compound & system & functional & remark & Cu 2p3/2 binding energy (referenced to the Fermi level, calibrated to one measured line) [eV] & Cu 2p3/2 BE shift from the substrate signal [eV] \\
\hline
Cu(110) (clean surface) & surface Cu atom (bonded to 11 Cu, and to Al of the adsorbate; 1.1 Å below the adsorbate-free surface's top heavy atom) beside the adsorbed product of the step AlMe3 → AlMe2* + Me*, coverage = 0.93/nm2 & RPBE ΔSCF on r2SCAN+rVV10 geometries & its lab check passed, but had no case like this; the product may have lower forms & 932.97 & 0.16 \\